First-principles data

Task: estimate the PBEsol on HSE06 geometries result for Se on O's site in bixbyite In2O3 (Ia-3) (charge +1, spin 1/2, about C1 symmetry, nucleus: In with 6 O at 2.12 to 2.25 Å, 3.51 Å from the atom with the most spin) (remark: this charge is never the stable one).
Answer: ¹¹⁵In nuclear quadrupole coupling constant 105 MHz and N↑ − N↓ in the atom's Voronoi cell -0.003 electrons